Computed values

AM05 gives GdB6 (gadolinium hexaboride) (space group Pm-3m, No. 221) a unit-cell parameter a of 4.088 Å. Experiment gives GdB6 (Pm-3m) a = 4.13 Å (CaB6 type (D21)).
BLYP gives HfAu3 (space group Pmmn, No. 59) a unit-cell parameter a of 4.953 Å, a unit cell dimension b of 6.302 Å and a c-axis length of 5.015 Å.